amorphous InGaZnO4 (cooled at 270 K/ps), metal with a share of the trapped electrons at an O vacancy (charge 0) | r2SCAN ΔSCF (remark: not checked against measurements; a learned potential made the glass; some sites may ionize in a larger cell; some sites aren't minima in HSE06; some sites include a lasting rearrangement of the glass) | mean Ga 2p core-level binding-energy shift over 20 Ga sites (relative to the Ga mean in the defect-free film): -0.43 eV | minimum Ga 2p core-level binding-energy shift over 20 Ga sites (relative to the Ga mean in the defect-free film): -0.90 eV | Ga 2p chemical shift with respect to the average Ga 2p binding energy in the defect-free film, highest of 20 sites where that atom is gallium: 0.08 eV | site-to-site variation (1σ) in the Ga 2p core-level shift across the 20 sites where the atom in question is Ga: 0.27 eV | mean Ga 2p core-level binding-energy shift over the 16 sites bonded to 3 O (relative to the Ga mean in the defect-free film): -0.48 eV | mean Ga 2p core-level binding-energy shift over the 4 sites bonded to 4 O (relative to the Ga mean in the defect-free film): -0.22 eV